| crystal | symmetry | system | theory | remark | result | experiment |
|---|---|---|---|---|---|---|
| intermetallic SrPb | P2_1/m | - | DFT (PBE) | - | density of states N(E) averaged over approximately EF ± 0.4 eV 0.462 states/eV per atom | - |
| niobium germanide NbGe3 | Pm-3n | neutral Ge-on-Nb antisite, 32-atom simulation cell | DFT (PBE) | - | density of states N(E) averaged over approximately EF ± 0.4 eV 0.808 states/eV per atom | - |
| Nb2InC MAX phase | P63/mmc | neutral In interstitial, 32-atom cell | DFT (r2SCAN) | - | density of states N(E) averaged over approximately EF ± 0.4 eV 0.424 states/eV per atom | - |
| L12 MnNi3 | Pm-3m | - | DFT (PBEsol) | - | density of states N(E) averaged over approximately EF ± 0.4 eV 1.046 states/eV per atom; spin polarization P close to the Fermi level 16.05 %; maximum local spin moment 3.063 Bohr magnetons | ordered moment = 3.2 μB (for Mn, ordered alloy) |
| ordered Sn0.25Ge0.375Si0.375 | Pm | - | DFT (PBEsol) | - | density of states N(E) averaged over approximately EF ± 0.4 eV 0.099 states/eV per atom | - |
| GaAl2 | C2/c | neutral Al-on-Ga antisite, 36-atom cell | DFT (PBEsol) | - | density of states N(E) averaged over approximately EF ± 0.4 eV 0.417 states/eV per atom | - |
| Hf2SSe2Te | P3m1 | P substituting for Te, 1 in 4 | PBE+D3(BJ) | doubtful | density of states N(E) averaged over approximately EF ± 0.4 eV 0.194 states/eV per atom | - |
| ordered Ta0.6Nb0.4C | R-3m | substitutional Hf impurity at the Ta site (site 1 of 2), 11.1% Hf-doped | DFT (PBE) | - | density of states N(E) averaged over approximately EF ± 0.4 eV 0.329 states/eV per atom | - |
| face-centered cubic Ag | - | neutral N interstitial, 27-atom simulation cell | DFT-LDA | - | density of states N(E) averaged over approximately EF ± 0.4 eV 0.270 states/eV per atom | - |
| intermetallic LiMgPtSn | F-43m | substitutional Zn impurity at the Mg site, on 1 of 8 sublattice sites | DFT (PBEsol) | - | density of states N(E) averaged over approximately EF ± 0.4 eV 0.255 states/eV per atom | - |
| intermetallic Fe8CoNi7 | P2/m | substitutional Cu impurity at the Ni site (site 4 of 5), 7.14% Cu-doped | DFT (r2SCAN) | - | density of states N(E) averaged over approximately EF ± 0.4 eV 0.620 states/eV per atom; spin polarization P close to the Fermi level -56.45 %; total magnetization of the cell 56.5 Bohr magnetons; maximum local spin moment 2.897 Bohr magnetons | - |
| PtCu2Al6 | P-3m1 | Si substituting for Al (next to 1 Cu and 3 Pt), 16.7% Si | DFT (PBEsol) | - | density of states N(E) averaged over approximately EF ± 0.4 eV 0.286 states/eV per atom | - |
| Heusler LiAg2Sn | - | substitutional Cd impurity at the Ag site, 25% Cd-doped | DFT (r2SCAN) | - | density of states N(E) averaged over approximately EF ± 0.4 eV 0.203 states/eV per atom | - |
| L12 TiZn3 | Pm-3m | - | DFT (PBEsol) | doubtful: the average over energy may be far from the value at the Fermi level itself, and can even change the other way | density of states N(E) averaged over approximately EF ± 0.4 eV 0.700 states/eV per atom | - |
| strontium copper arsenide SrCu4As2 | R-3m | - | rev-vdW-DF2 | - | density of states N(E) averaged over approximately EF ± 0.4 eV 0.235 states/eV per atom | - |
| molybdenum nitride MoN | P6_3/mmc | neutral vacancy on the N sublattice, 32-atom simulation cell | TPSS | - | density of states N(E) averaged over approximately EF ± 0.4 eV 0.398 states/eV per atom | - |
| SrCa3Mg8 | P3m1 | - | DFT (r2SCAN) | doubtful | density of states N(E) averaged over approximately EF ± 0.4 eV 0.678 states/eV per atom | - |
| tantalum niobium carbide TaNbC | P31m | - | LAK | - | density of states N(E) averaged over approximately EF ± 0.4 eV 0.368 states/eV per atom | - |
| Nb1 S2 Se2 W1 | Cm | - | PBE+D3(BJ) | doubtful | density of states N(E) averaged over approximately EF ± 0.4 eV 0.442 states/eV per atom | - |
| TiPtS2Se2 | P-3m1 | Sb substituting for Pt, 1 in 4 | r²SCAN+rVV10 | doubtful | density of states N(E) averaged over approximately EF ± 0.4 eV 0.266 states/eV per atom | - |
| Hf2GaSb3 | P-4m2 | - | SCAN | - | density of states N(E) averaged over approximately EF ± 0.4 eV 0.368 states/eV per atom | - |
| intermetallic Li2Ca | Fd-3m | neutral H interstitial, 24-atom simulation cell | DFT (PBEsol) | - | density of states N(E) averaged over approximately EF ± 0.4 eV 0.714 states/eV per atom | - |
| ordered Ta0.5Nb0.5Co3 | P-6m2 | neutral vacancy on the Co sublattice (site 2 of 2), 24-atom simulation cell | DFT (PBEsol) | - | density of states N(E) averaged over approximately EF ± 0.4 eV 1.173 states/eV per atom | - |
| HfTiN2 | Pmmm | under +0.5% of biaxial strain in the (100) plane ({110} on the underlying cubic axes) | DFT (PBE) | - | density of states N(E) averaged over approximately EF ± 0.4 eV 0.390 states/eV per atom | - |